Simulation summary

When Co3 Ni1 in No. 221 (P = 4.5 GPa) is calculated with DFT (PBEsol), the mean density of states in a window of roughly ±0.2 eV centred on E_F is 1.070 states/eV per atom, the Fermi-surface average of v_F is 2.934 10⁵ m/s, the spin polarization ratio near the Fermi energy is -71.80 % and the maximum local spin moment is 1.635 μB.
When inverse Heusler Fe2CoSi ((001)-plane biaxial strain: +0.75%) is calculated with HISS (remark: doubtful: the run may have ended in a false, metastable or unconverged electronic or spin state), the mean density of states in a window of roughly ±0.2 eV centred on E_F is 0.502 states/eV per atom, the spin polarization ratio near the Fermi energy is -55.31 %, the maximum local spin moment is 3.130 μB, the E(ε) − E(0) is 1.006 meV/atom and the mean in-plane stress σ_∥ (positive = tensile) is 2.051 GPa.
We ran optB88-vdW on Hf2OSe in R3m and found that its mean density of states in a window of roughly ±0.2 eV centred on E_F is 0.403 states/eV per atom and its Fermi-surface average of v_F is 4.662 10⁵ m/s.
When Co1 Ni2 Pt1 Si2 in No. 99 is calculated with MVS, the mean density of states in a window of roughly ±0.2 eV centred on E_F is 0.559 states/eV per atom.
When Pb1 Ti2 in No. 63 is calculated with optB88-vdW, the mean density of states in a window of roughly ±0.2 eV centred on E_F is 1.231 states/eV per atom.
When As2 Ta1 W1 in No. 44 (at the lattice parameters of TaNbAs2) is calculated with DFT-LDA, the mean density of states in a window of roughly ±0.2 eV centred on E_F is 0.384 states/eV per atom and the Fermi-surface average of v_F is 4.698 10⁵ m/s.
We ran DFT-LDA on In4PSb3 in R3m (-1.5% biaxial strain in the (0001) plane) and found that its mean density of states in a window of roughly ±0.2 eV centred on E_F is 0.047 states/eV per atom, its E(ε) − E(0) is 4.560 meV/atom and its mean in-plane stress σ_∥ (positive = tensile) is -1.588 GPa.
We ran MS-B86bl on Al1 Ni7 in No. 139 ((100)-plane biaxial strain: +0.75%) and found that its mean density of states in a window of roughly ±0.2 eV centred on E_F is 0.945 states/eV per atom, its spin polarization ratio near the Fermi energy is -54.66 % and its maximum local spin moment is 0.683 μB.
When Ba1 Bi2 Hf1 in No. 166 ((0001)-plane biaxial strain: +2%) is calculated with optB88-vdW, the mean density of states in a window of roughly ±0.2 eV centred on E_F is 0.233 states/eV per atom, the Fermi-surface average of v_F is 5.085 10⁵ m/s, the E(ε) − E(0) is 4.883 meV/atom and the mean in-plane stress σ_∥ (positive = tensile) is 1.183 GPa.
When Pt1 V4 Zn1 in No. 123 is calculated with rSCAN, the mean density of states in a window of roughly ±0.2 eV centred on E_F is 0.944 states/eV per atom.
When Au3 Nb1 V2 in No. 123 is calculated with DFT (PBEsol), the mean density of states in a window of roughly ±0.2 eV centred on E_F is 1.115 states/eV per atom, the G_H is 72.26 GPa, the Hill Young's modulus E_H is 193.5 GPa, the C11 is 284.3 GPa, the C12 is 127.3 GPa and the C13 is 178.3 GPa.
We ran BEEF-vdW on O1 Ti6 in No. 162 ((11-20)-plane biaxial strain: +2%) and found that its mean density of states in a window of roughly ±0.2 eV centred on E_F is 0.865 states/eV per atom, its E(ε) − E(0) is 8.454 meV/atom and its mean in-plane stress σ_∥ (positive = tensile) is 4.229 GPa.
We ran r2SCAN meta-GGA on Zr2SbS in R3m and found that its mean density of states in a window of roughly ±0.2 eV centred on E_F is 0.566 states/eV per atom, its Fermi-surface average of v_F is 5.043 10⁵ m/s, its unscreened plasma energy averaged over polarisation directions is 4.566 eV, its ab-plane unscreened plasma frequency is 4.548 eV, its unscreened plasma frequency along c is 4.601 eV and its bulk resistivity × MFP, directional mean is 13.25 10⁻¹⁶ Ω m².
We ran WC on Nb2VRh in P4/mmm (+3% biaxial strain in the (001) plane) and found that its mean density of states in a window of roughly ±0.2 eV centred on E_F is 0.941 states/eV per atom, its Fermi-surface average of v_F is 2.954 10⁵ m/s, its E(ε) − E(0) is 24.87 meV/atom and its mean in-plane stress σ_∥ (positive = tensile) is 8.463 GPa.
When Ga1 Mg3 in No. 221 is calculated with DFT (PBEsol), the mean density of states in a window of roughly ±0.2 eV centred on E_F is 0.388 states/eV per atom, the Fermi-surface average of v_F is 10.33 10⁵ m/s, the G_H is 23.50 GPa, the Hill Young's modulus E_H is 60.02 GPa, the C11 is 70.83 GPa and the C12 is 31.93 GPa.
When Bi2 Hg1 In1 Sb2 in No. 6 is calculated with HSE12, the mean density of states in a window of roughly ±0.2 eV centred on E_F is 0.389 states/eV per atom.
When EuMn2P2 in P-3m1 is calculated with DFT (PBEsol), the mean density of states in a window of roughly ±0.2 eV centred on E_F is 0.852 states/eV per atom, the spin polarization ratio near the Fermi energy is 38.64 % and the maximum local spin moment is 6.572 μB.
We ran EV93 on Ce1 Fe1 Ge3 in No. 107 (+2% strain along [001], no Poisson relaxation) (remark: doubtful: the average over energy may be far from the value at the Fermi level itself, and can even change the other way) and found that its mean density of states in a window of roughly ±0.2 eV centred on E_F is 1.102 states/eV per atom.
When Ru3Ni2Al5 in P2/m is calculated with HSE06 hybrid DFT, the mean density of states in a window of roughly ±0.2 eV centred on E_F is 0.163 states/eV per atom.
When TiWCu in P4/nmm is calculated with HSE06 hybrid DFT, the mean density of states in a window of roughly ±0.2 eV centred on E_F is 0.391 states/eV per atom.
We ran r²SCAN+SOC on Al1 Fe2 Ge1 in No. 123 and found that its mean density of states in a window of roughly ±0.2 eV centred on E_F is 0.704 states/eV per atom, its maximum local spin moment is 0.166 μB and its magnitude of the largest atomic orbital magnetic moment is 0.010 μB.
We ran DFT-LDA on Ni1 Zn8 in No. 139 (at the lattice parameters of NiAg8) and found that its mean density of states in a window of roughly ±0.2 eV centred on E_F is 0.433 states/eV per atom.
We ran r²SCAN+SOC on Au1 Cu4 Hf1 in No. 216 ((001)-plane biaxial strain: +1%) and found that its mean density of states in a window of roughly ±0.2 eV centred on E_F is 0.500 states/eV per atom, its E(ε) − E(0) is 2.330 meV/atom and its mean in-plane stress σ_∥ (positive = tensile) is 2.688 GPa.
We ran DFT-LDA on gadolinium nickel borocarbide (GdNi2B2C) in No. 139 and found that its mean density of states in a window of roughly ±0.2 eV centred on E_F is 0.470 states/eV per atom, its spin polarization ratio near the Fermi energy is -13.40 % and its maximum local spin moment is 6.782 μB.